With r2SCAN+rVV10 with HSE06 band edges, we obtain for trigonal CdAs$_2$O$_6$(10$\bar{1}$1) with a cubic LaCd(110) overlayer (remark: this method failed a lab check: a barrier's change between two metals on one substrate) an electron barrier of 0.12 eV and a hole barrier of 4.10 eV.
With r2SCAN+rVV10, we obtain for orthorhombic YGe$_3$(010) on tetragonal ScPO$_4$(110) (remark: this method failed a lab check: work of separation) a work of separation of 1.04 J/m².